Calculated properties

PET-OMat-S (machine-learned potential) predicts that a Nb-for-Ta substitution in CSb2Ta2 (space group R-3m) (site fraction 1/14) (remark: doubtful: it includes the strain energy of another functional's geometry) has a substitutional energy of -0.09 eV.
PBEsol gives a (10-10)-oriented surface of Hg2U (space group P6/mmm) (8.8-Å-thick slab) an E_surf of 1.16 J/m^2.